Simulation summary

Crystal & Space group & Case & Method & Remark & Electron band mass [m_e] \\
\hline
InGa2AlSb4 & Cm & - & LDA & doubtful: the gap is so narrow that the bands may be inverted & 0.02 \\
Sn$_2$ZrGeSi$_2$N$_8$ & Pm & - & PBE & - & 0.30 \\
GaInS$_3$ & Cc & - & PBE+D3(BJ) & - & 0.24 \\
BiSbS$_3$ & Cm & - & r²SCAN & - & 0.29 \\
Sc$_2$GaInO$_6$ & R3 & - & PBE & - & 0.38 \\
CuInHfO4 & Imma & - & vdW-DF-cx & - & 0.62 \\
BiSbSe$_2$Te & C2/m & - & PBE+D3(BJ) & doubtful: the gap is so narrow that the bands may be inverted & 0.11 \\
GaAl$_7$P$_2$As$_6$ & Imm2 & - & PBEsol & - & 0.21 \\
Cd$_2$MgTe$_3$ & Cm & - & PBE+D3(BJ) & - & 0.09 \\
InGa2PAs2 & Cm & - & PBEsol & - & 0.03 \\
In$_2$SeS & P3m1 & sheet, 1L & PBE+D3 & - & 0.21 \\
Al5P4As & Imm2 & - & r²SCAN & doubtful & 0.32 \\
VTaNa$_2$O$_6$ & R3 & - & PBE+U & - & 2.24 \\
SnZnCdGeO$_6$ & R3 & - & PBEsol & doubtful: it relaxed to a cell whose proportions differ from the given one's by over 8% & 0.16 \\
ScSbGe$_2$Se$_5$ & P3m1 & - & r²SCAN & doubtful & 0.34 \\
InAlSc$_4$N$_6$ & Cm & - & PBE & - & 0.40 \\